Computed values

Q: What does r²SCAN+rVV10 give for interstitial Li in monoclinic As2Se3 (P21/c) (remark: this charge state isn't settled)?
A: The Bader charge of the Li atom (defect charge -1) is 0.88 e.